Simulation summary

| Compound | Symmetry | System | Functional | Remark | Activation energy for Hf-vacancy-mediated diffusion at equilibrium under Hf-rich conditions, referenced to the most stable site [eV] | Hf-rich equilibrium activation enthalpy of diffusion via V_N, with its most stable site as the zero of energy [eV] | N-rich equilibrium activation enthalpy of diffusion via V_Hf, with its most stable site as the zero of energy [eV] | Activation energy for N-vacancy-mediated diffusion at equilibrium under N-rich conditions, referenced to the most stable site [eV] |
|---|---|---|---|---|---|---|---|---|
| HfN | Fm-3m | dissolved Co, rich limits set by the pure elements or spontaneous vacancies, ignoring other compounds | optB86b-vdW on r²SCAN geometries | the same calculation in r2SCAN missed its lab check | 6.20 | 2.86 | 3.01 | 6.31 |